compound	symmetry	functional	remark	mixing energy relative to LaCuO2 and GaCuO2 in the R-3m structure [meV per atom]
La2GaCu3O6	C2/m	MACE-MPA-0+D3(BJ) (machine-learned potential)	doubtful: the cell and its end members may not have kept one structure	103.4